First-principles data

NbSe2Te2W in P3m1
functional: PBEsol
remark: doubtful: it includes the strain energy of another functional's geometry
formation enthalpy: -0.42 eV/atom

ordered Sn0.75Si0.25 in Pmma
functional: r2SCAN
formation enthalpy: 0.11 eV/atom